First-principles data

| Compound | System | Theory | Remark | Result |
|---|---|---|---|---|
| reaction Ru(PhEt)(chd)* + O* → Ru(cyclo[CH2CHCHCHCHCH])(PhEt)* + OH* on Ru(0001) | PhEt: ethylbenzene, chd: 1,3-cyclohexadiene | rev-vdW-DF2 | - | carbon-hydrogen distance in the activated complex (bond being broken) 1.61 Å; H···O distance in the TS geometry (bond making) 1.08 Å; abs(ν_imag) at the TS, rigid slab 503 1/cm; Bader charge on the adsorbate in the transition state (net) -0.58 e; ZPE correction to the forward barrier -0.17 eV |
| C6H6* → cyclo[CCHCHCHCHCH]* + H* on the Ir(211) surface | - | rev-vdW-DF2 | - | carbon-hydrogen distance in the activated complex (bond being broken) 1.49 Å; abs(ν_imag) at the TS, rigid slab 800 1/cm; Bader charge on the adsorbate in the transition state (net) -0.18 e; ZPE correction to the forward barrier -0.19 eV |
| reaction MoCp2* → Mo(cyclo[CCHCHCHCH])(Cp)* + H* on Si-terminated Mo3Si(110) | - | rev-vdW-DF2 | - | carbon-hydrogen distance in the activated complex (bond being broken) 1.59 Å; abs(ν_imag) at the TS, rigid slab 999 1/cm; Bader charge on the adsorbate in the transition state (net) -0.20 e; ZPE correction to the forward barrier -0.11 eV |
| H-transfer step from adsorbed CH3CH2CH2 to the Rh(111) surface, CH3CH2CH2* → CH3CHCH2* + H* | - | rev-vdW-DF2 | - | carbon-hydrogen distance in the activated complex (bond being broken) 1.45 Å; abs(ν_imag) at the TS, rigid slab 779 1/cm; Bader charge on the adsorbate in the transition state (net) -0.06 e; ZPE correction to the forward barrier -0.12 eV |
| the reaction Cu(acac)2* → Cu(CH3C(O)CHC(CH2)O)(acac)* + H* on Al-terminated θ-CuAl2(001) | acac: acetylacetonate | rev-vdW-DF2 | it probably has a faster way to split | carbon-hydrogen distance in the activated complex (bond being broken) 1.62 Å; abs(ν_imag) at the TS, rigid slab 1008 1/cm; Bader charge on the adsorbate in the transition state (net) -3.13 e; ZPE correction to the forward barrier -0.15 eV |
| reaction Ni(tmeda)* → Ni(CH3N(CH2)CH2CH2N(CH3)CH3)* + H* on Al/Ni-terminated NiAl(110) | tmeda: tetramethylethylenediamine | rev-vdW-DF2 | the barrier may be too low, as DFT didn't follow the whole path | carbon-hydrogen distance in the activated complex (bond being broken) 1.53 Å; abs(ν_imag) at the TS, rigid slab 641 1/cm; Bader charge on the adsorbate in the transition state (net) -0.09 e; ZPE correction to the forward barrier -0.18 eV |
| H-transfer step from adsorbed CH3CH2CH2C to the Pt(111) surface, CH3CH2CH2C* → CH3CH2CHC* + H* | - | rev-vdW-DF2 | - | carbon-hydrogen distance in the activated complex (bond being broken) 1.62 Å; abs(ν_imag) at the TS, rigid slab 698 1/cm; Bader charge on the adsorbate in the transition state (net) 0.04 e; ZPE correction to the forward barrier -0.14 eV |
| dissociation of adsorbed HCO into adsorbed CO and an adsorbed H atom on Si-terminated MnP-type RhSi(011) (axes b < a < c) | - | rev-vdW-DF2 | - | carbon-hydrogen distance in the activated complex (bond being broken) 1.44 Å; abs(ν_imag) at the TS, rigid slab 504 1/cm; Bader charge on the adsorbate in the transition state (net) -0.25 e; ZPE correction to the forward barrier -0.15 eV |
| H-transfer step from adsorbed CH3C(C)C to the Ni(111) surface, CH3C(C)C* → CH2C(C)C* + H* | - | rev-vdW-DF2 | - | carbon-hydrogen distance in the activated complex (bond being broken) 1.55 Å; abs(ν_imag) at the TS, rigid slab 949 1/cm; Bader charge on the adsorbate in the transition state (net) -0.95 e; ZPE correction to the forward barrier -0.16 eV |
| surface reaction Ir(CH2CHCH2)* → Ir(CH2CCH2)* + H* on the Si-terminated IrSi(011) surface (axes b < a < c) | - | rev-vdW-DF2 | the barrier may be too low, as DFT didn't follow the whole path | carbon-hydrogen distance in the activated complex (bond being broken) 1.62 Å; abs(ν_imag) at the TS, rigid slab 930 1/cm; Bader charge on the adsorbate in the transition state (net) -0.76 e; ZPE correction to the forward barrier -0.19 eV |
| H-transfer step from adsorbed CH3CHO to the Mo(110) surface, CH3CHO* → CH3CO* + H* | - | rev-vdW-DF2 | - | carbon-hydrogen distance in the activated complex (bond being broken) 1.57 Å; abs(ν_imag) at the TS, rigid slab 917 1/cm; Bader charge on the adsorbate in the transition state (net) -1.08 e; ZPE correction to the forward barrier -0.13 eV |
| elementary step CHCCHC* → CCHCC* + H* at the Al/Ir-terminated (110) surface of IrAl | - | rev-vdW-DF2 | a much lower path may exist | carbon-hydrogen distance in the activated complex (bond being broken) 1.43 Å; abs(ν_imag) at the TS, rigid slab 675 1/cm; Bader charge on the adsorbate in the transition state (net) -1.05 e; ZPE correction to the forward barrier -0.17 eV |